{"formula": "CsCl-type LaCd", "sg": "Pm-3m", "xc": "r²SCAN", "site moments (La) [μB]": 0.21}